When Sm2MnTiO6 (P21/c, No. 14) is calculated with r²SCAN, the density ρ is 6.86 g cm⁻³ and the energy relative to competing phases is -5 meV per atom.
We ran r²SCAN on Hf5AuSn3 (P63/mcm, No. 193) (without spin polarization) and found that its density ρ is 12.68 g cm⁻³, its atomization energy per atom is 5.49 eV per atom and its total DOS at the Fermi energy is 0.759 per eV per atom.